GFN1-xTB (tight binding) run on WSeS [P-6m2], -1.2% biaxial strain parallel to (0001) finished: hole effective mass (harmonic mean over directions) = 0.770 m0, elastic strain energy = 3.655 meV atom⁻¹, mean biaxial stress (tension positive) = -2.781 GPa
PBE run on NiCuIn [P3m1] finished: N(E) within ~0.2 eV of E_F = 0.473 states/eV per atom